Task: estimate the rev-vdW-DF2 result for CH2CHC(C)O(ads) on Ru(10-15).
Answer: net atoms-in-molecules (AIM) charge of the adsorbate -1.02 e, work function change upon adsorption at one adsorbate per 1.35 nm² -0.05 eV and maximum harmonic vibrational wavenumber of the adsorbate 3127 1/cm